We ran HSE12s on antiperovskite AuCa$_3$N and found that its calculated energy gap is 0.0 eV.
We ran GW (G0W0 from r2SCAN) on Cs4RbCuO2Te [P4/mmm] (+3.38% shear strain between [110] and [001]) and found that its calculated energy gap is 1.7 eV.
When monoclinic Li$_2$SSnTe$_3$Zn [No. 8] is calculated with r2SCAN+SOC, the calculated energy gap is 0.7 eV.
We ran HSE on triclinic Cd$_3$SSe$_2$TeZn [No. 1] and found that its calculated energy gap is 1.7 eV.